methyl-functionalized amorphous SiO2 (model of SiOCH) with 2.8 Si-CH3/nm² and 1.4 OH/nm², reaction phenol → OPh* + H* (by O-H scission, opening one of the surface's Si-O bonds), 1.45 nm² cell, gas at 10 Pa
functional: transition-state theory on HSE06-D3(BJ)//r2SCAN+rVV10
remark: r2SCAN+rVV10 missed its lab check on sticking probabilities; one patch of a glass that a learned potential made; the slab may have a lower form
Arrhenius activation energy of the reaction from the adsorbed state (250 °C): 1.09 eV
log10 of the rate constant of the reaction from the adsorbed state in s⁻¹ (250 °C): 2.1
log10 of the reverse rate constant in s⁻¹ (250 °C): 2.4
log10 of the forward rate per site in s⁻¹, ignoring the reverse reaction (250 °C): -3.1